Compound; Space group; Case; Method; Calculated bandgap [eV]
ZrVC2; No. 166; uniaxial [11-20] strain of -3.6%; GGA-PBE; 0.00